Simulation summary

GaN(0001), with OH on three in four of the top Ga atoms and H2O on the rest, reaction O-H* + Ti(NMe2)4 → O-Ti(NMe2)3* + HNMe2 (first ligand exchange), 1.05 nm² cell by r2SCAN+rVV10 (remark: not checked against measurements; includes a rearrangement after desorption; other bonds change too; the polar slab has an unscreened field) → desorption energy E_des (gaseous product) -1.04 eV
HfZrO4 (Pc), C on O's site, on the O site with 2 Hf + 2 Zr neighbours at a mean 2.19 Å, net spin 0 μB at charge +4 and 1 μB at charge +3, in a metastable form at charge +4 by DFT-r2SCAN (remark: it has rearranged away from the named sites; such barriers missed their lab check, and real ones can be far lower) → nonradiative electron capture barrier in the Marcus approximation, charge state +4 before capture 0.42 eV